Relaxed structures from a DFT study of WCl5 adsorbed on Ge(100)-(2×1), with one Cl on each dimer atom

They can include metastable forms and reference structures, such as a clean host or a free molecule. Learned potentials proposed many of the starting structures, and made any amorphous part.

A slab (Cl13Ge56H16W, net moment 1 μB), relaxed in r2SCAN+rVV10 with the first 32 atoms held:
86
Lattice="11.3135 0 0 0 11.3135 0 0 0 32" pbc="T T F"
H 3.676 0.848 5.005
H 9.331 0.846 5
H 4.809 1.98 5.005
H 10.467 1.982 5
H 0.846 3.675 5
H 6.505 3.676 5.005
H 1.982 4.811 5
H 7.637 4.809 5.005
H 3.675 6.503 5
H 9.333 6.505 5.005
H 4.811 7.639 5
H 10.465 7.637 5.005
H 0.848 9.333 5.005
H 6.503 9.331 5
H 1.98 10.465 5.005
H 7.639 10.467 5
Ge 2.828 0 5.937
Ge 8.485 0 5.937
Ge 0 2.828 5.937
Ge 5.657 2.828 5.937
Ge 2.828 5.657 5.937
Ge 8.485 5.657 5.937
Ge 0 8.485 5.937
Ge 5.657 8.485 5.937
Ge 1.414 1.414 7.351
Ge 7.071 1.414 7.351
Ge 4.243 4.243 7.351
Ge 9.899 4.243 7.351
Ge 1.414 7.071 7.351
Ge 7.071 7.071 7.351
Ge 4.243 9.899 7.351
Ge 9.899 9.899 7.351
Ge 11.292 0.023 8.758
Ge 2.804 2.849 8.756
Ge 8.504 2.814 8.757
Ge 0.015 5.639 8.759
Ge 5.639 5.677 8.76
Ge 2.854 8.464 8.754
Ge 8.467 8.503 8.759
Ge 5.679 11.285 8.754
Ge 4.237 1.403 10.075
Ge 7.077 4.249 10.1
Ge 9.899 7.073 10.101
Ge 1.422 9.9 10.08
Ge 9.895 1.422 10.245
Ge 1.407 4.245 10.246
Ge 4.245 7.071 10.248
Ge 7.071 9.892 10.248
Ge 5.658 2.807 11.436
Ge 8.48 5.671 11.492
Ge 0.019 8.488 11.454
Ge 2.827 11.311 11.459
Ge 8.484 0 11.693
Ge 11.3 2.841 11.709
Ge 2.828 5.657 11.697
Ge 5.658 8.48 11.716
Ge 1.474 1.354 12.993
Ge 6.988 1.469 12.997
Ge 4.318 4.156 12.965
Ge 9.827 4.331 13.039
Ge 1.35 7.135 13.012
Ge 9.976 9.837 12.979
Ge 4.174 9.964 13.011
Ge 7.144 7.019 13.06
Ge 3.337 2.312 14.25
Ge 5.118 0.525 14.271
Ge 8 3.279 14.298
Ge 6.176 5.1 14.252
Ge 10.806 6.196 14.308
Ge 9.028 8.01 14.289
Ge 2.297 9.018 14.26
Ge 0.523 10.798 14.251
Cl 4.911 5.873 15.951
Cl 8.806 2.406 16.085
Cl 2.723 2.837 16.24
Cl 8.538 8.877 16.193
Cl 0.19 5.667 16.267
Cl 2.761 8.595 16.317
Cl 0.106 11.278 16.301
Cl 5.621 11.296 16.29
Cl 8.097 5.636 17.055
Cl 5.907 3.339 17.648
W 6.09 5.523 18.281
Cl 5.978 7.787 18.27
Cl 4 5.405 19.249
Cl 7.158 5.213 20.223

A slab (Cl13Ge56H16W, net moment 1 μB), relaxed in r2SCAN+rVV10 with the first 32 atoms held:
86
Lattice="11.3135 0 0 0 11.3135 0 0 0 32" pbc="T T F"
H 3.676 0.848 5.005
H 9.331 0.846 5
H 4.809 1.98 5.005
H 10.467 1.982 5
H 0.846 3.675 5
H 6.505 3.676 5.005
H 1.982 4.811 5
H 7.637 4.809 5.005
H 3.675 6.503 5
H 9.333 6.505 5.005
H 4.811 7.639 5
H 10.465 7.637 5.005
H 0.848 9.333 5.005
H 6.503 9.331 5
H 1.98 10.465 5.005
H 7.639 10.467 5
Ge 2.828 0 5.937
Ge 8.485 0 5.937
Ge 0 2.828 5.937
Ge 5.657 2.828 5.937
Ge 2.828 5.657 5.937
Ge 8.485 5.657 5.937
Ge 0 8.485 5.937
Ge 5.657 8.485 5.937
Ge 1.414 1.414 7.351
Ge 7.071 1.414 7.351
Ge 4.243 4.243 7.351
Ge 9.899 4.243 7.351
Ge 1.414 7.071 7.351
Ge 7.071 7.071 7.351
Ge 4.243 9.899 7.351
Ge 9.899 9.899 7.351
Ge 11.294 0.019 8.758
Ge 2.809 2.848 8.757
Ge 8.505 2.809 8.757
Ge 0.02 5.638 8.757
Ge 5.637 5.677 8.757
Ge 2.847 8.466 8.758
Ge 8.466 8.505 8.757
Ge 5.676 11.294 8.757
Ge 4.241 1.412 10.092
Ge 7.071 4.242 10.092
Ge 9.901 7.073 10.092
Ge 1.414 9.899 10.095
Ge 9.9 1.414 10.242
Ge 1.414 4.242 10.242
Ge 4.242 7.071 10.243
Ge 7.071 9.899 10.242
Ge 2.828 0 11.47
Ge 5.655 2.827 11.463
Ge 8.486 5.658 11.463
Ge 0 8.485 11.47
Ge 0.001 2.828 11.696
Ge 2.827 5.657 11.696
Ge 5.656 8.486 11.696
Ge 8.486 11.312 11.696
Ge 1.477 1.351 13.012
Ge 7.006 1.477 13.004
Ge 4.305 4.178 13.004
Ge 9.836 4.307 13.004
Ge 7.135 7.008 13.004
Ge 1.352 7.134 13.012
Ge 9.963 9.837 13.012
Ge 4.179 9.962 13.012
Ge 5.136 0.524 14.262
Ge 3.352 2.307 14.262
Ge 7.963 3.35 14.252
Ge 6.179 5.134 14.253
Ge 10.79 6.178 14.262
Ge 9.006 7.961 14.262
Ge 2.307 9.007 14.269
Ge 0.522 10.792 14.269
Cl 5.662 0.009 16.284
Cl 11.31 0.003 16.286
Cl 2.838 2.833 16.285
Cl 8.498 2.816 16.267
Cl 5.644 5.668 16.268
Cl 11.304 5.652 16.285
Cl 2.832 8.482 16.286
Cl 8.48 8.476 16.284
Cl 8.479 5.654 18.748
Cl 5.663 2.829 18.751
W 7.072 4.242 19.745
Cl 8.71 2.608 19.775
Cl 5.433 5.875 19.774
Cl 7.071 4.241 21.981

A slab (Cl13Ge56H16W, net moment 1 μB), relaxed in r2SCAN+rVV10 with the first 32 atoms held:
86
Lattice="11.3135 0 0 0 11.3135 0 0 0 32" pbc="T T F"
H 3.676 0.848 5.005
H 9.331 0.846 5
H 4.809 1.98 5.005
H 10.467 1.982 5
H 0.846 3.675 5
H 6.505 3.676 5.005
H 1.982 4.811 5
H 7.637 4.809 5.005
H 3.675 6.503 5
H 9.333 6.505 5.005
H 4.811 7.639 5
H 10.465 7.637 5.005
H 0.848 9.333 5.005
H 6.503 9.331 5
H 1.98 10.465 5.005
H 7.639 10.467 5
Ge 2.828 0 5.937
Ge 8.485 0 5.937
Ge 0 2.828 5.937
Ge 5.657 2.828 5.937
Ge 2.828 5.657 5.937
Ge 8.485 5.657 5.937
Ge 0 8.485 5.937
Ge 5.657 8.485 5.937
Ge 1.414 1.414 7.351
Ge 7.071 1.414 7.351
Ge 4.243 4.243 7.351
Ge 9.899 4.243 7.351
Ge 1.414 7.071 7.351
Ge 7.071 7.071 7.351
Ge 4.243 9.899 7.351
Ge 9.899 9.899 7.351
Ge 11.294 0.019 8.757
Ge 2.81 2.848 8.757
Ge 8.505 2.809 8.758
Ge 0.02 5.637 8.758
Ge 5.638 5.676 8.757
Ge 2.848 8.466 8.758
Ge 8.466 8.505 8.757
Ge 5.676 11.294 8.758
Ge 4.242 1.414 10.093
Ge 7.071 4.243 10.094
Ge 9.9 7.072 10.093
Ge 1.413 9.899 10.092
Ge 9.9 1.414 10.242
Ge 1.416 4.242 10.242
Ge 4.242 7.069 10.242
Ge 7.071 9.898 10.242
Ge 2.825 0.001 11.465
Ge 5.657 2.828 11.468
Ge 8.485 5.66 11.465
Ge 0.001 8.484 11.469
Ge 0.002 2.828 11.695
Ge 2.828 5.657 11.699
Ge 5.657 8.483 11.695
Ge 8.488 11.311 11.695
Ge 1.477 1.351 13.011
Ge 7.011 1.474 13.005
Ge 4.306 4.179 13.012
Ge 9.838 4.309 13.001
Ge 7.134 7.008 13.011
Ge 1.351 7.134 13.013
Ge 9.964 9.835 13.01
Ge 4.176 9.96 13.001
Ge 5.136 0.516 14.251
Ge 3.356 2.301 14.262
Ge 7.969 3.349 14.251
Ge 6.184 5.129 14.262
Ge 10.791 6.177 14.266
Ge 9.008 7.963 14.265
Ge 2.308 9.008 14.266
Ge 0.522 10.791 14.265
Cl 11.308 0.004 16.283
Cl 2.847 2.808 16.291
Cl 8.52 2.847 16.269
Cl 5.676 5.637 16.292
Cl 11.309 5.65 16.284
Cl 2.836 8.49 16.284
Cl 8.481 8.492 16.282
Cl 5.638 11.276 16.268
Cl 8.512 11.292 18.653
Cl 5.724 2.752 18.796
W 7.137 1.344 19.774
Cl 8.8 2.95 19.798
Cl 5.54 10.986 19.793
Cl 7.26 1.218 22.003

A slab (Cl13Ge56H16W, net moment 1 μB), relaxed in r2SCAN+rVV10 with the first 32 atoms held:
86
Lattice="11.3135 0 0 0 11.3135 0 0 0 32" pbc="T T F"
H 3.676 0.848 5.005
H 9.331 0.846 5
H 4.809 1.98 5.005
H 10.467 1.982 5
H 0.846 3.675 5
H 6.505 3.676 5.005
H 1.982 4.811 5
H 7.637 4.809 5.005
H 3.675 6.503 5
H 9.333 6.505 5.005
H 4.811 7.639 5
H 10.465 7.637 5.005
H 0.848 9.333 5.005
H 6.503 9.331 5
H 1.98 10.465 5.005
H 7.639 10.467 5
Ge 2.828 0 5.937
Ge 8.485 0 5.937
Ge 0 2.828 5.937
Ge 5.657 2.828 5.937
Ge 2.828 5.657 5.937
Ge 8.485 5.657 5.937
Ge 0 8.485 5.937
Ge 5.657 8.485 5.937
Ge 1.414 1.414 7.351
Ge 7.071 1.414 7.351
Ge 4.243 4.243 7.351
Ge 9.899 4.243 7.351
Ge 1.414 7.071 7.351
Ge 7.071 7.071 7.351
Ge 4.243 9.899 7.351
Ge 9.899 9.899 7.351
Ge 11.289 0.021 8.757
Ge 2.811 2.848 8.76
Ge 8.5 2.81 8.759
Ge 0.026 5.636 8.754
Ge 5.638 5.675 8.759
Ge 2.851 8.457 8.753
Ge 8.464 8.508 8.759
Ge 5.676 11.299 8.758
Ge 4.248 1.421 10.1
Ge 7.07 4.245 10.101
Ge 9.906 7.071 10.08
Ge 1.409 9.887 10.074
Ge 9.893 1.417 10.246
Ge 1.417 4.243 10.248
Ge 4.242 7.064 10.248
Ge 7.066 9.908 10.245
Ge 2.829 11.291 11.436
Ge 5.651 2.842 11.492
Ge 8.504 5.659 11.454
Ge 11.312 8.482 11.459
Ge 8.471 0.013 11.709
Ge -0.001 2.829 11.697
Ge 2.829 5.652 11.716
Ge 5.655 8.486 11.693
Ge 1.49 1.328 12.964
Ge 6.998 1.502 13.04
Ge 9.835 4.307 13.013
Ge 7.148 7.009 12.979
Ge 1.345 7.136 13.012
Ge 9.959 9.84 12.992
Ge 4.16 9.954 12.998
Ge 4.314 4.19 13.06
Ge 9.008 7.97 14.25
Ge 0.508 10.798 14.249
Ge 5.169 0.453 14.299
Ge 3.345 2.273 14.254
Ge 7.976 3.368 14.307
Ge 6.198 5.182 14.288
Ge 10.781 6.19 14.262
Ge 2.289 9.01 14.27
Cl 2.079 3.05 15.952
Cl 5.974 10.894 16.086
Cl 11.201 0.009 16.238
Cl 5.706 6.046 16.191
Cl 8.671 2.84 16.267
Cl 11.241 5.768 16.32
Cl 2.789 8.467 16.29
Cl 8.587 8.451 16.299
Cl 5.262 2.808 17.062
Cl 3.068 0.513 17.647
W 3.252 2.698 18.282
Cl 3.146 4.963 18.274
Cl 1.159 2.579 19.246
Cl 4.316 2.388 20.227

A slab (Cl13Ge56H16W, net moment 1 μB), relaxed in r2SCAN+rVV10 with the first 32 atoms held:
86
Lattice="11.3135 0 0 0 11.3135 0 0 0 32" pbc="T T F"
H 3.676 0.848 5.005
H 9.331 0.846 5
H 4.809 1.98 5.005
H 10.467 1.982 5
H 0.846 3.675 5
H 6.505 3.676 5.005
H 1.982 4.811 5
H 7.637 4.809 5.005
H 3.675 6.503 5
H 9.333 6.505 5.005
H 4.811 7.639 5
H 10.465 7.637 5.005
H 0.848 9.333 5.005
H 6.503 9.331 5
H 1.98 10.465 5.005
H 7.639 10.467 5
Ge 2.828 0 5.937
Ge 8.485 0 5.937
Ge 0 2.828 5.937
Ge 5.657 2.828 5.937
Ge 2.828 5.657 5.937
Ge 8.485 5.657 5.937
Ge 0 8.485 5.937
Ge 5.657 8.485 5.937
Ge 1.414 1.414 7.351
Ge 7.071 1.414 7.351
Ge 4.243 4.243 7.351
Ge 9.899 4.243 7.351
Ge 1.414 7.071 7.351
Ge 7.071 7.071 7.351
Ge 4.243 9.899 7.351
Ge 9.899 9.899 7.351
Ge 11.294 0.019 8.757
Ge 2.809 2.847 8.757
Ge 8.505 2.809 8.758
Ge 0.019 5.637 8.758
Ge 5.638 5.677 8.757
Ge 2.848 8.466 8.758
Ge 8.465 8.504 8.757
Ge 5.676 11.294 8.758
Ge 4.242 1.415 10.093
Ge 7.071 4.244 10.092
Ge 9.898 7.07 10.093
Ge 1.413 9.899 10.094
Ge 9.901 1.414 10.243
Ge 1.414 4.241 10.242
Ge 4.243 7.07 10.242
Ge 7.072 9.899 10.242
Ge 2.828 0 11.468
Ge 5.656 2.832 11.465
Ge 8.486 5.656 11.469
Ge 11.31 8.486 11.465
Ge 8.487 0 11.695
Ge 0 2.828 11.699
Ge 2.828 5.655 11.695
Ge 5.659 8.482 11.695
Ge 1.478 1.351 13.012
Ge 7.009 1.481 13.001
Ge 4.305 4.18 13.011
Ge 9.836 4.305 13.013
Ge 7.135 7.007 13.01
Ge 1.347 7.132 13.001
Ge 9.961 9.836 13.012
Ge 4.182 9.959 13.005
Ge 5.141 0.52 14.25
Ge 3.355 2.301 14.262
Ge 7.962 3.349 14.266
Ge 6.178 5.135 14.265
Ge 10.792 6.18 14.266
Ge 9.006 7.963 14.266
Ge 2.307 9.001 14.25
Ge 0.527 10.786 14.262
Cl 5.694 0.017 16.267
Cl 2.849 2.811 16.291
Cl 8.479 2.822 16.285
Cl 0.007 5.662 16.284
Cl 5.651 5.665 16.282
Cl 2.809 8.451 16.269
Cl 8.477 8.488 16.283
Cl 0.021 11.293 16.292
Cl 5.671 8.462 18.655
Cl 2.902 11.253 18.792
Cl 5.978 0.119 19.801
Cl 2.698 8.177 19.796
W 4.305 9.838 19.773
Cl 4.427 9.711 22.003
